At the DFT-r2SCAN level, a Zn atom (bonded to 4 O; 3.11 Å from the defect) at an O vacancy holding two H (charge +2; as one H on metal and a hydroxyl; the missing O was bonded to 1 In, 1 Ga and 1 Zn; nearest metals Ga at 1.6 Å, Zn at 2.0 Å, Zn at 3.0 Å, In at 3.0 Å and In at 3.6 Å) in reduced-density amorphous InGaZnO₄ (ρ = 5.24 g cm⁻³) (remark: not checked against measurements; a learned potential made the glass; without the cell's charged background, about 0.2 eV higher per unit of positive charge; with the core hole its sign may differ) shows an initial-state ΔBE(Zn 1s) vs. the Zn mean in the defect-free film of 0.03 eV and a Zn 1s BE shift (initial state only, same atom, defective minus pristine) of 0.11 eV.